gas-phase dissociation SnMe(NMe2)3⁺ → Sn(NMe2)3⁺ + CH3 / ωB97M-V//ωB97X-D3(BJ) (remark: not checked against measurements) / dissociation energy at 0 K 1.99 eV
tetragonal rutile SnO2, silicon incorporated on the tin sublattice, charge 0 / DFT (r2SCAN) / Bader charge of O (mean over 4 atoms 3.8 Å from the defect's centre) -1.28 e